First-principles data

crystal  system  functional  remark  Arrhenius activation energy of molecular desorption (250 °C) [eV]  log10 of the prefactor of molecular desorption in s⁻¹ (250 °C)  log10 of the rate constant of molecular desorption in s⁻¹ (150 °C)  log10 of the rate constant of molecular desorption in s⁻¹ (250 °C)  log10 of the rate constant of molecular desorption in s⁻¹ (350 °C)  log10 of the rate constant of molecular desorption in s⁻¹ (450 °C)
a-SiO2 with an OH site density of 4.1 sites/nm²  triisobutylaluminium adsorbed, 1.45 nm² supercell  transition-state theory on r2SCAN+rVV10  not checked against measurements; one patch of a glass that a learned potential made; the slab has a lower form  1.41  19.5  2.7  5.9  8.1  9.6